First-principles data

We ran DFT-PBE on the (110) surface of thortveitite-type Mg2As2O7 in C2/m (10.2 Å film) and found that its electron affinity is 4.16 eV.

We ran DFT-PBEsol on the (0 0 1) face of trirutile MgTa$_{2}$O$_{6}$ (4.6 Å slab) and found that its ionization energy is 7.31 eV.